Calculations on the (11-20) surface of K2MgCoH6 (P-3m1) (5.7 Å film) with HSE06 (remark: doubtful: it includes the strain energy of another functional's geometry) yield a surface energy of 0.18 J/m2.